Computed values

DFT-r2SCAN predicts that an O atom (bonded to 2 Ga and 1 Zn; 2.54 Å from the defect) at interstitial H (charge -1; as H on metal; nearest metals Zn at 1.7 Å, Ga at 1.7 Å, Zn at 2.8 Å, Ga at 3.1 Å and Ga at 3.1 Å) in amorphous gallium zinc oxide with an atomic Ga:Zn ratio of 5:1 (remark: not checked against measurements; a learned potential made the glass; usually not the lowest form at this charge; without the cell's charged background, about 0.2 eV higher per unit of positive charge; with the core hole its sign may differ) has an O 1s XPS binding energy shift (initial-state approximation) referenced to the mean of all O sites in the defect-free film of -0.02 eV and an initial-state oxygen 1s core-electron binding energy minus that of the same atom without the defect of -0.27 eV.
DFT-r2SCAN gives an O atom (bonded to 3 In; 2.69 Å from the defect) at an O vacancy holding two H (charge 0; as two H on metals; the missing O was bonded to 3 In; nearest metals In at 1.9 Å, In at 2.1 Å, In at 2.3 Å, In at 3.1 Å and Ga at 3.4 Å) in a-InGaZnO (In:Ga:Zn = 2:1:1) (remark: not checked against measurements; a learned potential made the glass; with the core hole its sign may differ) an O 1s XPS binding energy shift (initial-state approximation) referenced to the mean of all O sites in the defect-free film of -0.80 eV and an initial-state oxygen 1s core-electron binding energy minus that of the same atom without the defect of 0.10 eV.
DFT-r2SCAN gives an O atom (bonded to 2 Ga and 1 Zn; 2.49 Å from the defect) at an O vacancy with one H 3.9 Å away (charge -1; as H on metal; the missing O was bonded to 2 Ga and 1 Zn; the metals nearest to the vacant site are Zn at 1.2 Å, Ga at 1.8 Å, Ga at 2.2 Å, Zn at 3.1 Å and Zn at 3.6 Å) in a-InGaZnO (In:Ga:Zn = 1:3:2) (remark: not checked against measurements; a learned potential made the glass; metals trap two of the electrons, and in HSE06 such forms are almost never as stable as charge +1; includes a lasting rearrangement of the glass; without the cell's charged background, about 0.2 eV higher per unit of positive charge; with the core hole its sign may differ) an O 1s XPS binding energy shift (initial-state approximation) referenced to the mean of all O sites in the defect-free film of 0.26 eV and an initial-state oxygen 1s core-electron binding energy minus that of the same atom without the defect of 0.05 eV.
DFT-r2SCAN gives an O atom (bonded to 1 In and 2 Ga; 3.08 Å from the defect) at an O vacancy holding two H (charge 0; as two H on metals; the missing O was bonded to 1 In and 2 Ga; nearest metals Ga at 2.0 Å, Ga at 2.2 Å, In at 2.3 Å, Ga at 2.8 Å and Ga at 3.5 Å) in amorphous In-Ga oxide (In:Ga = 1:2) (remark: not checked against measurements; a learned potential made the glass; with the core hole its sign may differ) an O 1s XPS binding energy shift (initial-state approximation) referenced to the mean of all O sites in the defect-free film of -0.47 eV and an initial-state oxygen 1s core-electron binding energy minus that of the same atom without the defect of 0.03 eV.
DFT-r2SCAN gives an O atom (neighbours Zn at 1.81 Å (which has 3 O), Ga at 1.86 Å (4 O), Zn at 1.99 Å (4 O); 2.44 Å from the defect) at an O vacancy (charge +2; the missing O was bonded to 1 Ga and 3 Zn; nearest metals Ga at 2.1 Å, Zn at 2.4 Å, Zn at 2.4 Å, Zn at 2.6 Å and Zn at 3.3 Å) in amorphous Ga-Zn oxide (Ga:Zn = 1:2) (remark: not checked against measurements; a learned potential made the glass; includes a lasting rearrangement of the glass; without the cell's charged background, about 0.2 eV higher per unit of positive charge; with the core hole its sign may differ) an O 1s XPS binding energy shift (initial-state approximation) referenced to the mean of all O sites in the defect-free film of -0.46 eV and an initial-state oxygen 1s core-electron binding energy minus that of the same atom without the defect of -0.64 eV.
DFT-r2SCAN predicts that an O atom (neighbours Zn at 1.86 Å (which has 4 O), In at 2.09 Å (5 O), In at 2.09 Å (6 O)) in amorphous In-Zn oxide (In:Zn = 2:1) (defect-free, quenched sample 6) (remark: not checked against measurements; a learned potential made the glass) has an O 1s XPS binding energy shift (initial-state approximation) referenced to the mean of all O sites in the defect-free film of -0.07 eV.
DFT-r2SCAN predicts that an O atom (bonded to 2 In and 2 Ga; 3.61 Å from the defect) at an O vacancy holding one H (charge -1; as H on metal; the missing O was bonded to 1 In, 1 Ga and 1 Zn; nearest metals In at 1.7 Å, Ga at 1.8 Å, Ga at 2.7 Å, Ga at 3.1 Å and In at 3.7 Å) in amorphous In-Ga-Zn oxide (In:Ga:Zn = 3:2:1) (remark: not checked against measurements; a learned potential made the glass; metals trap two of the electrons, and in HSE06 such forms are almost never as stable as charge +1; includes a lasting rearrangement of the glass; without the cell's charged background, about 0.2 eV higher per unit of positive charge; with the core hole its sign may differ) has an O 1s XPS binding energy shift (initial-state approximation) referenced to the mean of all O sites in the defect-free film of 0.37 eV and an initial-state oxygen 1s core-electron binding energy minus that of the same atom without the defect of -0.11 eV.
DFT-r2SCAN gives an O atom (bonded to 1 Ga and 2 Zn; 3.03 Å from the defect) at an O vacancy holding two H (charge 0; as two H on metals; the missing O was bonded to 1 In, 1 Ga and 1 Zn; nearest metals Ga at 1.7 Å, Zn at 2.0 Å, In at 2.6 Å, Zn at 3.0 Å and In at 3.6 Å) in InGaZnO4 (amorphous, low density, 5.24 g/cm³) (remark: not checked against measurements; a learned potential made the glass; includes a lasting rearrangement of the glass; with the core hole its sign may differ) an O 1s XPS binding energy shift (initial-state approximation) referenced to the mean of all O sites in the defect-free film of -0.22 eV and an initial-state oxygen 1s core-electron binding energy minus that of the same atom without the defect of -0.34 eV.
DFT-r2SCAN gives an O atom (bonded to 1 In and 3 Zn; 3.28 Å from the defect) at an O vacancy (charge +2; the missing O was bonded to 1 In and 3 Zn; nearest metals Zn at 2.2 Å, Zn at 2.2 Å, In at 2.6 Å, Zn at 2.6 Å and Zn at 3.5 Å) in amorphous indium zinc oxide with an atomic In:Zn ratio of 1:3 (remark: not checked against measurements; a learned potential made the glass; without the cell's charged background, about 0.2 eV higher per unit of positive charge; with the core hole its sign may differ) an O 1s XPS binding energy shift (initial-state approximation) referenced to the mean of all O sites in the defect-free film of 0.24 eV and an initial-state oxygen 1s core-electron binding energy minus that of the same atom without the defect of 0.35 eV.
DFT-r2SCAN predicts that an O atom (bonded to 3 In; 2.99 Å from the defect) at interstitial H (charge -1; as H on metal; nearest metals In at 1.7 Å, In at 3.1 Å, In at 3.1 Å, In at 3.2 Å and In at 3.5 Å) in In2O3 (amorphous) (remark: not checked against measurements; a learned potential made the glass; usually not the lowest form at this charge; includes a lasting rearrangement of the glass; without the cell's charged background, about 0.2 eV higher per unit of positive charge; with the core hole its sign may differ) has an O 1s XPS binding energy shift (initial-state approximation) referenced to the mean of all O sites in the defect-free film of -0.25 eV and an initial-state oxygen 1s core-electron binding energy minus that of the same atom without the defect of 0.00 eV.
DFT-r2SCAN predicts that an O atom (bonded to 4 In; to 3 In without the defect; 3.82 Å from the defect) at interstitial H (charge -1; as a hydroxyl; nearest metals Zn at 2.6 Å, Zn at 2.6 Å, In at 2.7 Å, In at 2.7 Å and Zn at 3.0 Å) in amorphous In-Zn oxide (In:Zn = 1:1) (remark: not checked against measurements; a learned potential made the glass; it may ionize in a larger cell; metals trap two of the electrons, and in HSE06 such forms are almost never as stable as charge +1; includes a lasting rearrangement of the glass; without the cell's charged background, about 0.2 eV higher per unit of positive charge; with the core hole its sign may differ) has an O 1s XPS binding energy shift (initial-state approximation) referenced to the mean of all O sites in the defect-free film of 0.22 eV and an initial-state oxygen 1s core-electron binding energy minus that of the same atom without the defect of 0.34 eV.
DFT-r2SCAN predicts that an O atom (bonded to 2 In and 1 Ga; 2.82 Å from the defect) at an O vacancy holding one H (charge +1; as H on metal; the missing O was bonded to 2 In and 1 Ga; nearest metals Ga at 1.9 Å, In at 2.1 Å, In at 2.4 Å, Ga at 3.0 Å and In at 3.1 Å) in amorphous indium gallium oxide with an atomic In:Ga ratio of 2:1 (remark: not checked against measurements; a learned potential made the glass; without the cell's charged background, about 0.2 eV higher per unit of positive charge; with the core hole its sign may differ) has an O 1s XPS binding energy shift (initial-state approximation) referenced to the mean of all O sites in the defect-free film of 0.42 eV and an initial-state oxygen 1s core-electron binding energy minus that of the same atom without the defect of 0.38 eV.